First-principles data

[r2SCAN+rVV10] platinum diphosphide (100) covered by calcium sulfide (100): work of separation (WoS) = 0.800 J m⁻², closest atomic contact across the interface = 2.83 Å, dipole-induced potential shift at the interface = -1.16 eV
[r2SCAN+rVV10] C2/c LaNbO4(010) on C2/c YNbO4(010): work of separation (WoS) = 1.79 J m⁻², closest atomic contact across the interface = 2.38 Å, dipole-induced potential shift at the interface = -0.527 eV
[r2SCAN+rVV10] yttrium dihydride (111) covered by lithium(111): work of separation (WoS) = 0.898 J m⁻², closest atomic contact across the interface = 1.78 Å, Φ(Li) − Φ(YH2) = -0.0128 eV
[r2SCAN+rVV10] niobium pentoxide (100) covered by trigonal germanium dioxide (10-10): work of separation (WoS) = 2.55 J m⁻², closest atomic contact across the interface = 1.75 Å, dipole-induced potential shift at the interface = -1.06 eV